WC run on CrCu2 (I4/mmm), keeping the CrAu2 lattice finished: net magnetic moment = 0.00 μB/atom